First-principles data

Task: estimate the r2SCAN result for the (100) surface of Cs2GeF2Cl4 [I4/mmm] (7.0 Å film).
Answer: E_vac − E_CBM 3.09 eV

Q: What does LDA give for the (010) surface of Al2Ge2O7 [P21/c] (14.4 Å film)?
A: The E_vac − E_CBM is 5.01 eV.

Task: estimate the MVS result for a 2D sheet of orthorhombic GeO (germanous oxide) [Imm2, No. 44] (2-layer).
Answer: E_vac − E_CBM 3.28 eV

Q: What does r2SCAN give for the (101) face of tetragonal Ag2HgI4 (silver mercuric iodide) [I-42m, No. 121] (17.0 Å thick)?
A: The E_vac − E_CBM is 4.34 eV.

Q: What does HSE06 give for the (100) face of triclinic CuTa2O6 (copper(II) tantalate) [P-1, No. 2] (14.6 Å thick) (remark: not the ground state)?
A: The E_vac − E_CBM is 3.94 eV.

Task: estimate the vdW-DF3-opt1 result for the (001) surface of BiF2Cl [Cmcm] (7.2 Å film).
Answer: E_vac − E_CBM 4.91 eV

Task: estimate the r2SCAN result for a Ge dopant on a Si site in a sheet of SiP (silicon monophosphide) (1/32 substitution).
Answer: E_vac − E_CBM 4.52 eV

Q: What does N12-SX give for a (010)-oriented orthorhombic LiCNS surface [Pnma, No. 62] (3.6 Å thick)?
A: The E_vac − E_CBM is 1.38 eV.

Task: estimate the r2SCAN result for a (100)-oriented monoclinic In3Al2P4As surface [C2, No. 5] (4.5 Å thick).
Answer: E_vac − E_CBM 4.48 eV

Task: estimate the LDA result for a (100)-oriented monoclinic Ca3HfZr2N6 surface [C2/m, No. 12] (7.0 Å thick).
Answer: E_vac − E_CBM 2.87 eV

Task: estimate the HSE06 result for a (11-20)-oriented rhombohedral ZnInAsSe surface [R3m, No. 160] (8.3 Å thick).
Answer: E_vac − E_CBM 3.76 eV

Q: What does r²SCAN+rVV10 give for the (010) surface of Ga2V2O7 [C2/m] (8.5 Å film)?
A: The E_vac − E_CBM is 4.94 eV.

Q: What does rev-vdW-DF2 give for a sheet of SiTe [Cmc21] (1 layer)?
A: The E_vac − E_CBM is 4.18 eV.

Task: estimate the LDA result for a (11-20)-oriented trigonal KLi2LuSb2 surface [P-3m1, No. 164] (11.5 Å thick).
Answer: E_vac − E_CBM 3.14 eV

Task: estimate the r²SCAN+rVV10 result for a 2D sheet of Li2PdI6.
Answer: E_vac − E_CBM 5.50 eV

Task: estimate the sX-LDA result for the (100) surface of Ga5As4Sb [I-4] (13.6 Å film).
Answer: E_vac − E_CBM 3.78 eV

Task: estimate the r2SCAN result for a Ge dopant on a Sn site in a sheet of SnPtO4 (with 25% germanium).
Answer: E_vac − E_CBM 5.28 eV

Q: What does LDA give for a (100)-oriented tetragonal BeCu2Br4 surface [I-42m, No. 121] (14.0 Å thick)?
A: The E_vac − E_CBM is 3.97 eV.

Q: What does PBEsol give for a (100)-oriented tetragonal ordered In0.5Ga0.5As surface [P-4m2, No. 115] (10.4 Å thick)?
A: The E_vac − E_CBM is 4.17 eV.

Task: estimate the r²SCAN+rVV10 result for a 2D sheet of monoclinic Hf3Zr2S9Te [Cm, No. 8] (2-layer) (remark: doubtful).
Answer: E_vac − E_CBM 5.13 eV

Task: estimate the N12 result for a neutral S-on-Te antisite in a sheet of Ga2TeS (32-atom cell) (remark: doubtful).
Answer: E_vac − E_CBM 4.01 eV

Q: What does r2SCAN give for a (100)-oriented monoclinic Na5H4F surface [C2/m, No. 12] (9.7 Å thick)?
A: The E_vac − E_CBM is 1.78 eV.

Task: estimate the SG4 result for a (100)-oriented orthorhombic Hg3STe2 surface [Cmc21, No. 36] (6.7 Å thick).
Answer: E_vac − E_CBM 4.07 eV

Task: estimate the r²SCAN+rVV10 result for a (11-20)-oriented rhombohedral InAlPSb surface [R3m, No. 160] (4.2 Å thick).
Answer: E_vac − E_CBM 3.65 eV